DFT results

formula	space group	case	theory	remark	result
reaction MoH(NH2)Cp2* + H* → Mo(NH2)Cp2* + H2* on Mo/N-terminated β-Mo2N(001)	-	-	r2SCAN+rVV10//rev-vdW-DF2	this method puts whole depositions too far uphill	reaction energy relative to isolated adsorbed species, without coadsorbate interactions 0.39 eV
reaction Cu(hfac)2(g) + 4 [AlH(CH3)2]2(g) → CuAl2(s) + 2 Al(hfac)(CH3)2(g) + 4 Al(CH3)3(g) + 4 H2(g)	-	hfac: hexafluoroacetylacetonate	r2SCAN+rVV10//rev-vdW-DF2	this method missed its lab check, putting depositions too far uphill	electronic energy change of the reaction, ΔE -2.42 eV; Gibbs reaction energy at 200 °C, all gases at 1 bar each -5.99 eV; Gibbs reaction energy at 300 °C, all gases at 1 bar each -6.68 eV; Gibbs reaction energy at 400 °C, all gases at 1 bar each -7.37 eV
BaTiO3	P4mm	tetragonal perovskite structure, in tension along [001], other stresses relaxed	r2SCAN meta-GGA	not checked against measurements; in r2SCAN the structure is unstable, or nearly so, even before it's strained; another distortion may set in much earlier; the structure may change to another form before the highest stress; the functionals may not fail in the same way; earlier instabilities weren't tested	engineering strain at the peak of the tensile stress–strain curve 53.6 %
gas-phase reaction B(NH2)2(NMe2) → B(NH2)(NMe2) + NH2	-	-	a collision-limit estimate on CCSD(T)//PBE0-D3(BJ)	not checked against measurements	log10(k∞,max/s⁻¹) at 200 °C -37.4; log10(k∞,max/s⁻¹) at 300 °C -27.6; log10(k∞,max/s⁻¹) at 400 °C -20.8